Simulation summary

r2SCAN+rVV10 on rev-vdW-DF2 geometries gives an ordered monolayer of the aminosilane C16H21NSi (O-H* + R-SiMe2(NMe2) → O-SiMe2R* + HNMe2, R = biphenyl-4-yl) on OH-covered (0001) face of α-Al2O3 bearing 15.3 bridging OH groups per square nanometre (coverage 2.56 molecules nm⁻², 2 per surface cell) (remark: not checked against measurements) a reaction energy per molecule (from the uncoated surface and the gas, negative if favourable) of -0.76 eV.